{"formula": "RuGe2", "case": "(111) film, about 14 Å thick, with Si for the outermost Ge", "xc": "DFT-PBEsol", "work function Φ [eV]": 4.85}